With WC, we obtain for Ba2PbS3 (space group P-3m1) a calculated Eg of 1.88 eV.
Calculations on Hf2ZrSn2Se10 (space group P-3m1) (+2% biaxial strain in the (0001) plane, other dimensions held) with EV93 yield a calculated Eg of 0.87 eV.
Calculations on Ag5Cu3 (space group P2/m, monoclinic) (+0.8% biaxial strain in the (001) plane) with HISS yield a calculated Eg of 0.00 eV.
Calculations on Ti2PtNiSi2 (space group R3m, rhombohedral) (+2.4% uniaxial strain along [11-20], other dimensions held) with WC yield a calculated Eg of 0.86 eV.
With r²SCAN, we obtain for Hf3Ta2N5 (space group C2/m, monoclinic) (+1.2% biaxial strain in the (001) plane) a calculated Eg of 0.00 eV.
Calculations on In2Si2O7 (indium disilicate) (space group C2/m, monoclinic) with HSE yield a calculated Eg of 4.75 eV.
Calculations on Ti6VCrMn8 (space group I4/mmm) with HSE yield a calculated Eg of 0.00 eV.
With HLE16, we obtain for Rb2K2Zn2SnSi (space group Amm2, orthorhombic) a calculated Eg of 0.89 eV.